First-principles data

OFR2 predicts that Na3 O3 Sc1 [Pm-3m] has a ΔH_f of -2.11 eV atom⁻¹.
DFT-PBEsol predicts that La1 Lu2 N1 O2 [P-3m1] has a ΔH_f of -2.65 eV atom⁻¹.